crystal  space group  system  method  remark  result
gaseous Ga(OMe)2  -  name: dimethoxogallium  ωB97M-V//ωB97X-D3(BJ)  not checked against measurements  vertical ionization energy 8.39 eV; adiabatic ionization energy 7.40 eV; EA_vert 1.63 eV; electron affinity (adiabatic) 2.26 eV; negative-ion vertical detachment energy 2.71 eV
perovskite polymorph of LaLuO3  -  single-domain (001) film, 0% biaxial epitaxial strain, Pnma, a_pc ≤ b_pc, at 0 K and constant strain  LDA  not checked against measurements  large-signal out-of-plane permittivity over ±1 MV/cm 27.2; induced OOP polarization at a bias field of 1 MV/cm 2.32 μC/cm²; out-of-plane energy storage density at 1 MV/cm 1.17 J/cm³
splitting of chemisorbed Ti(C2H5)Br3 into adsorbed Ti(C2H4)Br3 and a hydrogen adatom on Al-terminated Al3Ti(110)  -  -  rev-vdW-DF2  -  TS C···H distance (bond cleavage) 1.64 angstrom; magnitude of the imaginary frequency at the transition state in the rigid-slab approximation 1281 cm-1; net Bader charge of the adsorbate at the transition state -2.34 e; ZPE correction to the forward barrier -0.20 eV
t-ZrO2:Sr (P42/nmc) with 6.25% Sr on the cation sublattice and 3.12% charge-compensating V_O on the O sublattice  -  ε_xx = ε_yy = 0% referred to the polar phase's (001) plane, this phase's own lowest-energy orientation, one SQS realization, Zr30Sr2O62  r²SCAN  not checked against measurements; the tetragonal cell is distorted, and is tetragonal only on average  one third of the trace of the optical dielectric tensor 4.89
otherwise H-covered Si(111)  -  reaction GaCl3(g) → GaCl2* + Cl* (dissociative adsorption) at two neighbouring top atoms (bare Si and bare Si), 1.15 nm² cell  r²SCAN+rVV10  not checked against measurements  reaction energy with the separated reactants as the zero of energy, to the product -3.04 eV
h-BN-like Ga0.75Sc0.25N with 8.33% Y substitution on the cation sublattice, layers constrained to be planar  -  cell and ions relaxed to zero stress, single Ga32Sc12Y4N48 SQS cell  r²SCAN+rVV10  -  cell volume per cation 24.07 Å^3; c/a ratio 1.326
gas-phase dissociative electron attachment e⁻ + VCl3(SMe) → VCl2(SMe)⁻ + Cl  -  -  r²SCAN-D4//ωB97X-D3(BJ)  not checked against measurements  minimum energy thermochemically required for the reaction at 0 K 1.52 eV
B2 PdAl  Pm-3m  -  TASK  not checked against measurements  S_F, summed over both spins 37.3 Å⁻²; average Fermi velocity 12.3 ×10⁵ m/s; N(E_F) 0.269 states/(eV atom)